DFT results

W2MoO9 (space group No. 65), external pressure of 10 GPa | HSE06@PBE | calculated min. direct gap: 2.658 eV